Computed values

La2GaSn2Ge (space group P-6m2)
functional: MS1
density of states N(E) averaged over approximately E_F ± 0.2 eV: 0.496 states/eV per atom